According to r2SCAN+rVV10, BaAuSbTe3(0 0 1) surface in P21/m, monoclinic (Te termination above Sb, Te and Ba) has an outer atoms move out from slab middle (Te) of -0.02 Å.

According to r2SCAN+U, the (100) surface of RbVF4·2H2O in C2/c (ending in half a plane of Rb over H) has an outer atoms move out from slab middle (Rb) of -0.49 Å.